Simulation summary

cobalt ruthenium nickel silicide Co2RuNi2Si10 in Imm2 | r2SCAN+rVV10 (remark: doubtful: it includes the strain energy of another functional's geometry) | excess enthalpy over a mechanical mixture of Immm Co3Ni2Si10 and Immm Ru3Ni2Si10: 6.958 meV atom⁻¹